Simulation summary

Formula	Symmetry	Functional	Magnetic moment [μB/atom]
GaIrTaLi	F-43m	HSE06	0.00
SnS	Pnma	HSEsol	0.00